crystal  symmetry  case  functional  remark  result  experiment
AsIPb2  Amm2  2 GPa  rev-vdW-DF2  doubtful: the gap is so narrow that the bands may be crossed or inverted  calculated energy gap 0.13 eV  -
O3Y2  R-3c  -  HSE06@PBE  -  calculated energy gap 6.10 eV  O3Y2 (Ia-3): band gap = 5.8 eV
HfS3  P21/m  -1% uniaxial strain along [001]  CHGNet 0.3.0+D3(BJ) (machine-learned potential)  -  energy relative to the unstrained structure 0.293 meV/atom; uniaxial stress σ (positive in tension) -0.245 GPa  -
alpha-quartz GeO2  P3_221  +2% biaxial strain in (10-10), no Poisson relaxation  rigid-ion Morse (force field)  doubtful  energy relative to the unstrained structure 2.172 meV/atom; average in-plane stress (tensile positive) 1.833 GPa  -
Ga3As2Sb  P3m1  -2% biaxial strain in the (0001) plane  PBEsol+D3(BJ)  -  calculated energy gap 0.00 eV  -
B2 ZnAu  Pm-3m  -  DFT-PBE  -  average DOS within approximately ±0.2 eV of the Fermi level 0.241 states/eV per atom; mean Fermi velocity ⟨vF⟩ 15.22 10⁵ m/s  -
Al3AsGa2N4  R3m  -  DFT-PBEsol  -  average DOS within approximately ±0.2 eV of the Fermi level 0.140 states/eV per atom  -
Ba2FeNbO6  P4/mmm  nonmagnetic calculation  DFT-r2SCAN  -  calculated energy gap 0.00 eV  -
InN3ScY  Imm2  -1.6% isotropic strain within the (001) plane  PET-OMAD-S (machine-learned potential)  -  V/N 12.4 Å³ per atom  -
AgCuIr  P3m1  at the lattice parameters of CoAgCu  RPBE  doubtful  mean Fermi velocity ⟨vF⟩ 4.169 10⁵ m/s  -
orthorhombic SeSn  Pnma  +1.2% isotropic strain within the (100) plane  DFT (LDA)  -  mh* (harmonic average over directions) 0.227 m₀; energy relative to the unstrained structure 2.068 meV/atom; average in-plane stress (tensile positive) 1.055 GPa  unstrained SeSn (orthorhombic, distorted NaCl, Pnma): hole mass = 0.15 m_e
BiLiMg  P4/nmm  -  PBE+D3(BJ)  -  V/N 22.0 Å³ per atom  -